Simulation summary

Q: What does r²SCAN+D4 give for P2H6SSe in R3m, rhombohedral?
A: The formation energy per atom is -0.10 eV per atom.

Task: estimate the r2SCAN result for RuSi3C2 in P-4m2.
Answer: formation energy per atom 0.02 eV per atom

Q: What does r2SCAN give for RbSrBi in P4/nmm?
A: The formation energy per atom is -0.87 eV per atom.

Q: What does r2SCAN give for BeP2O6 (beryllium metaphosphate) in I-42d, tetragonal?
A: The formation energy per atom is -2.50 eV per atom.

Q: What does r²SCAN+rVV10 give for Hg3MgSe4 in R3m, rhombohedral?
A: The formation energy per atom is -0.53 eV per atom.

Q: What does PBE give for PdSrTe in P63/mmc, hexagonal?
A: The formation energy per atom is -1.15 eV per atom.

Task: estimate the r²SCAN+rVV10 result for In4KCl5 in P-1, triclinic.
Answer: formation energy per atom -1.22 eV per atom

Q: What does r²SCAN+U give for VRbCs2Cl6 in Fm-3m, cubic?
A: The formation energy per atom is -2.00 eV per atom.

Task: estimate the r²SCAN+rVV10 result for AgCsCl2 in Cmcm, orthorhombic.
Answer: formation energy per atom -1.52 eV per atom

Q: What does r²SCAN+rVV10 give for In2BaAs2 in P63/mmc, hexagonal?
A: The formation energy per atom is -0.80 eV per atom.

Q: What does r2SCAN give for CaLaAl2 in Fm-3m?
A: The formation energy per atom is -0.30 eV per atom.

Task: estimate the PBE result for CeLaSb in I4/mmm, tetragonal.
Answer: formation energy per atom -0.89 eV per atom